Simulation summary

Calculations on the reaction O-H* + HfCpCl3 → O-Hf(C5H5)Cl2* + HCl (HfCpCl3 = trichloro(cyclopentadienyl)hafnium) at a full inhibitor layer of acetylacetone (enol) (bound by Hacac + OH* → C5H7O2* + H2O; 3.3 per nm²) on amorphous HfO$_2$ surface with an OH density of 6.7 nm⁻² (1.19 nm² cell, gas at 10 Pa) with transition-state theory on rev-vdW-DF2//r²SCAN+rVV10 (remark: not checked against measurements; a surface atom is drawn up, over an unknown barrier; an unconfirmed saddle; one patch of a glass that a learned potential made; with estimated vibrations) yield a log10 of the site-normalized net reaction rate in s⁻¹ at 150 °C, with competing channels neglected of -20.3, a log10 of the site-normalized net reaction rate in s⁻¹ at 250 °C, with competing channels neglected of -17.0 and a log10 of the site-normalized net reaction rate in s⁻¹ at 350 °C, with competing channels neglected of -14.7.
Calculations on the reaction O-H* + Ru(PhEt)(Et-chd) → O-Ru(Et-chd)(PhEt·H)* (Ru(PhEt)(Et-chd) = (1-ethyl-1,4-cyclohexadiene)(ethylbenzene)ruthenium) on O-terminated TiN(111) with 1 ML O on the sites of the next N layer and H on 1/3 of the O atoms (0.93 nm² cell) with r²SCAN+rVV10 (remark: this method missed its lab check on barriers; a higher saddle may lie on the way; a structure isn't fully relaxed; crowded by its periodic images) yield an activation energy E$_a$ referenced to the adsorbed state of 1.42 eV and an E$_{TS}$ relative to the separated reactants of 0.02 eV.
Calculations on the reaction [C6H5O]* + HfCl4 → Cl* + [C6H5O]HfCl3 at a full inhibitor layer of phenol (bound by phenol + OH* → C6H5O* + H2O; 4.1 per nm²) on amorphous SiO$_2$ surface with an OH density of 4.1 nm⁻² (1.45 nm² cell, gas at 10 Pa) with transition-state theory on HSE06-D3(BJ)//r²SCAN+rVV10 (remark: not checked against measurements; one patch of a glass that a learned potential made; the slab has a lower form; with estimated vibrations) yield an activation energy for reaction out of the adsorbed state from the Arrhenius equation at 250 °C of 2.45 eV, a log10 k$_{fwd}$ (k$_{fwd}$ in s⁻¹, adsorbed reactant) at 250 °C of -12.0, a decadic logarithm of the reverse reaction rate constant, k in s⁻¹, at 250 °C of -5.1, a log10[k$_{des}$(product) (s⁻¹)] at 250 °C of 12.4 and a log10 of the probability of reaction per gas-surface collision at 250 °C of -23.0.